[RPBE-D3//r2SCAN+rVV10] trifluoroacetylacetone (enol) adsorbed on bare monoclinic HfO2(-111), coverage 0.76 per nm², reacted: split into C5H4O2F3 (on Hf) and H (on O), 1 O-H bond opened (remark: not checked against measurements; other products may be lower): reactive adsorption energy from the gas (negative if exothermic) = -2.21 eV